Crystal, Symmetry, Method, cV(298 K) [J/(g K)]
InPd₂Zr₂Sb, I-42d, r²SCAN, 0.226
strontium tetraborate (SrB₄O₇), Pmn2₁, r²SCAN, 0.628